Computed values

crystal	symmetry	case	theory	remark	result
c-BN	-	F interstitial defect (F_i), charge +1, no free-carrier scattering, 1e20 defects/cm³	r2SCAN + T-matrix and Boltzmann transport	this method missed its lab check on dopants that give free carriers; the defect's scattering is probably a little low	lattice thermal conductivity at 300 K (with only the defect's force-constant change, as if it had no mass) 476 W/(m K)
zinc-blende InAs	F-43m	Ge on In's site, charge +1, no free-carrier scattering	r2SCAN + T-matrix and Boltzmann transport	this method missed its lab check on dopants that give free carriers; the defect's scattering is probably a little low; the host's gap nearly or wholly closes in this functional	lattice thermal conductivity at 300 K (1e17 defects/cm³) 24.2 W/(m K); lattice thermal conductivity at 300 K (1e18 defects/cm³) 24.1 W/(m K); lattice thermal conductivity at 300 K (1e19 defects/cm³) 23.3 W/(m K); lattice thermal conductivity at 300 K (1e20 defects/cm³) 18.9 W/(m K); lattice thermal conductivity at 300 K (1e21 defects/cm³) 10.6 W/(m K)
wurtzite GaN	P63mc	interstitial Li, charge +1, no free-carrier scattering, 1e20 defects/cm³, averaged over directions	r2SCAN + T-matrix and Boltzmann transport	this method missed its lab check on dopants that give free carriers; the defect's scattering is probably a little low	lattice thermal conductivity at 300 K (free paths limited by boundaries to 20 nm) 17.2 W/(m K); lattice thermal conductivity at 300 K (free paths limited by boundaries to 100 nm) 40.7 W/(m K); lattice thermal conductivity at 300 K (free paths limited by boundaries to 1000 nm) 88.5 W/(m K)
ZnInGaO4	R3m	Fe on Zn's site, ordered model, charge +2, 4 unpaired electrons, no free-carrier scattering, averaged over directions	r2SCAN + T-matrix and Boltzmann transport	this method missed its lab check on dopants that give free carriers; the defect's scattering is probably a little low; leaves out scattering by the defect's spin or reorientation; the real, disordered material conducts heat much less well	lattice thermal conductivity at 300 K (1e17 defects/cm³) 24.8 W/(m K); lattice thermal conductivity at 300 K (1e18 defects/cm³) 24.7 W/(m K); lattice thermal conductivity at 300 K (1e19 defects/cm³) 24.2 W/(m K); lattice thermal conductivity at 300 K (1e20 defects/cm³) 20.9 W/(m K); lattice thermal conductivity at 300 K (1e21 defects/cm³) 12.6 W/(m K)